Simulation summary

We ran DFT-r2SCAN on monoclinic Se6Br2 [C2] (element: Br) and found that its electric field gradient Vzz at the Br site is 76.85 10²¹ V/m², its ηQ(Br) is 0.09, its ⁷⁹Br nuclear quadrupole coupling constant is 573.6 MHz and its ⁷⁹Br NQR frequency is 287.2 MHz.

When triclinic ordered BiBr0.5Cl3.5 [P1] is calculated with r2SCAN+rVV10, the electric field gradient Vzz at the Br site is 120.60 10²¹ V/m², the ηQ(Br) is 0.02, the ⁷⁹Br NQR frequency is 450.1 MHz and the ⁷⁹Br nuclear quadrupole coupling constant is 900.2 MHz.

When monoclinic GeBrF5 [C2/c] is calculated with r2SCAN+rVV10, the electric field gradient Vzz at the Br site is 175.10 10²¹ V/m², the ηQ(Br) is 0.02, the ⁷⁹Br NQR frequency is 653.53 MHz and the ⁷⁹Br nuclear quadrupole coupling constant is 1306.98 MHz.

We ran r2SCAN+rVV10 on tetragonal NaAuBr4 [I4/mcm] and found that its electric field gradient Vzz at the Br site is 59.36 10²¹ V/m², its ηQ(Br) is 0.22, its ⁷⁹Br NQR frequency is 223.3 MHz and its ⁷⁹Br nuclear quadrupole coupling constant is 443.1 MHz.

When YBrCl4 [P21/m] is calculated with r2SCAN+rVV10, the electric field gradient Vzz at the Br site is 125.94 10²¹ V/m², the ηQ(Br) is 0.08, the ⁷⁹Br NQR frequency is 470.5 MHz and the ⁷⁹Br nuclear quadrupole coupling constant is 940.0 MHz.

We ran r2SCAN+rVV10 on trigonal Ag2PtBr6 [P-3] and found that its electric field gradient Vzz at the Br site is 56.14 10²¹ V/m², its ηQ(Br) is 0.42, its ⁷⁹Br NQR frequency is 215.8 MHz and its ⁷⁹Br nuclear quadrupole coupling constant is 419.1 MHz.